K3ScNp2Te6 in No. 12 by r2SCAN+rVV10 => CBM effective mass 0.69 m_0
Sr2GaNbO6 in No. 87 by DFT-r2SCAN => CBM effective mass 1.90 m_0
NpSnCl5 in No. 11 by r2SCAN+rVV10 => CBM effective mass 1.90 m_0
CsAlS3 in No. 9 by r2SCAN+rVV10 => CBM effective mass 2.70 m_0
Tl3Sc2VS6 in C2/m by DFT-r2SCAN => CBM effective mass 1.50 m_0
K3Mo2Br9 in P63/m by r2SCAN+U+rVV10 => CBM effective mass 2.70 m_0
ordered W0.5Mo0.5F3 in No. 148 by r2SCAN+U => CBM effective mass 1.50 m_0
Mg4SiTe6 in No. 9 by r2SCAN+rVV10 => CBM effective mass 0.28 m_0